Simulation summary

## goethite (FeO(OH)), (100) face, O termination above H, from the bulk band edges
DFT-HSE06 results
ionisation energy: 7.5 eV

## MoS2 (molybdenum sulfide) [P6_3/mmc], vacancy-mediated O diffusion on the S sublattice, bulk 2H, q=0
DFT-r2SCAN results
remark: At the highest saddle the closed shell isn't the lowest electronic state; If the spin changes on the way, to 2 unpaired electrons, the barrier in r2SCAN could be as low as 2.74 eV; If the spin changes on the way, to 2 unpaired electrons, the barrier in HSE06 could be as low as 2.54 eV
migration energy for two-dimensional diffusion in the (0 0 1) plane: 2.96 eV
highest TS energy among impurity hops: 2.96 eV
upper bound on the 3D migration barrier: 5.79 eV

## PdPtTe (palladium platinum telluride) [C2/m]
r2SCAN+rVV10 results
formation energy from the elements: -0.2 eV/atom

## Mg2TaN3 (magnesium tantalum nitride) [C2/m], substitutional Cr impurity at the Mg site (Cr_Mg), site 2d at 0 0.5 0.5
r2SCAN with HSE06 band edges results
remark: further charges may be stable
FWHM at room temperature of the luminescence from electron capture by a centre of charge +2: 0.46 eV

## LaMnIrGe2 (lanthanum manganese iridium germanide) [I-4m2], (103) face, half a plane of Mn termination above Ir and, on the other side, half a plane of Mn termination above Ge
DFT-r2SCAN results
surface energy γ̄ (mean of top and bottom surfaces): 1.17 J m⁻²
mean surface stress (fxx + fyy)/2 (tension positive): 0.8 N/m

## RbPbIO6 [P6_322], (0001) face, half a plane of Rb termination above 3 O, from the bulk band edges
DFT-r2SCAN results
ionisation energy: 5.4 eV

## Sr2GeO4 [Fddd], substitutional C impurity at the O site (C_O)
r2SCAN with HSE06 band edges results
remark: further charges may be stable
zero-phonon line for electron capture in charge state +2: 2.70 eV
relaxation energy E_rel (electron capture, initial charge +2): 1.51 eV
average phonon energy for electron capture in charge state +2: 94 meV
classical electron capture barrier ΔEb (initial charge +2): 0.24 eV
free-to-bound emission peak (radiative electron capture, initial q = +2): 1.20 eV
FWHM at room temperature of the luminescence from electron capture by a centre of charge +2: 0.91 eV

## Sr2ZnP2 [Cmc21], Zn vacancy
r2SCAN+rVV10 with HSE06 band edges results
FWHM at room temperature of the luminescence from electron capture by a centre of charge +2: 0.31 eV

## Ni2MnAl [Fm-3m], (111) surface, ending in half a plane of Ni over Al
DFT-r2SCAN results
WF: 4.3 eV

## Nb3Sb (niobium antimonide) [Pm-3n], (100) face, Nb2Sb termination above Nb and, on the other side, Nb termination above Nb2Sb
DFT-r2SCAN results
surface energy γ̄ (mean of top and bottom surfaces): 2.21 J m⁻²
mean surface stress (fxx + fyy)/2 (tension positive): 2.3 N/m

## Ag3SnP7 (silver tin phosphide) [P2_1/m], (010) face, half a plane of AgSnP termination above Ag, from the bulk band edges
DFT-r2SCAN results
ionisation energy: 4.7 eV

## intermetallic SrZn2 [Imma], (011) face, Zn termination above Zn and Sr
DFT-r2SCAN results
WF: 3.4 eV

## YOF [R-3m], S migration by the interstitial mechanism, rhombohedral, charge +2
DFT-HSE06 results
remark: In r2SCAN a form with the displaced host atom further from the guest, or the host further rearranged, lies up to 0.6 eV below the lowest compact form; In r2SCAN the search met a form with two or more host atoms on other elements' sites, 2.3 eV under the path's top
migration energy for two-dimensional diffusion in the (0 0 1) plane: 1.55 eV

## La5Gd3O12 [P1], (001) surface, ending in La3GdO6 over LaO2 and O, from the bulk band edges
DFT-HSE06 results
conduction band minimum below the vacuum level: 0.0 eV

## SrCaMgSbAs [Cmc2_1], substitutional O impurity at the As site (O_As)
DFT-HSE06 results
E(+1/0) - E_VBM: 1.18 eV
E_CBM - E(+1/0): 0.38 eV
E(0/−1) - E_VBM: 1.35 eV
E_CBM - E(0/−1): 0.21 eV

## Y3ScO6 (yttrium scandium oxide) [R-3], interstitial Y (Y_i)
r2SCAN with HSE06 band edges results
unpaired electron number in the q = +3 state: 0.00
unpaired electron number in the q = +2 state: 1
unpaired electron number in the q = +1 state: 0.00
unpaired electron number in the q = 0 state: 1
unpaired electron number in the q = -1 state: 2
unpaired electron number in the q = -2 state: 1

## B1 SrS, interstitial H atom (H_i), in the growth that favours it most
r2SCAN+rVV10 with HSE06 band edges results
defect formation energy with EF halfway between the VBM and CBM: 1.74 eV

## chalcopyrite CuGaS2 [I-42d], Cu vacancy
DFT-HSE06 results
E(0/−1) - E_VBM: 0.09 eV
E_CBM - E(0/−1): 2.05 eV

## ordered Sr0.75Ca0.25HfO3 [Pm], Hf vacancy (V_Hf), site 2c at 0.49 0.25 0.97, in the growth that favours it most
r2SCAN with HSE06 band edges results
remark: further charges may be stable
defect formation energy at the valence band maximum (q = -2): 11.33 eV
defect formation energy at the valence band maximum (q = -4): 14.33 eV

## ordered In0.875Ga0.125P [F-43m], P antisite on the Ga site (P_Ga)
r2SCAN+rVV10 with HSE06 band edges results
remark: further charges may be stable
E(+2/+1) - E_VBM: 0.63 eV
E_CBM - E(+2/+1): 0.77 eV
E(+1/0) - E_VBM: 0.85 eV
E_CBM - E(+1/0): 0.56 eV

## Cs2Zn(N3)4 [Pca21], (100) surface, ending in half a plane of N over N
DFT-r2SCAN results
filled surface-state position with respect to the VB maximum: 0.11 eV
tensile surface stress τ averaged over in-plane directions: 0.1 N/m

## baryte (BaSO4), substitutional K impurity at the Ba site (K_Ba), in the growth that favours it most
r2SCAN with HSE06 band edges results
remark: further charges may be stable
defect formation energy with EF halfway between the VBM and CBM: -1.43 eV

## cubic GaAs, pair of As_Ga and Ga_As antisite defects, charge: 0
DFT-r2SCAN results
E_f (close antisite pair): 2.64 eV

## AgNi(CO3)2 [C2/c], (11-1) face, 2 O termination above C, from the bulk band edges
DFT-HSE06 results
ionisation energy: 7.8 eV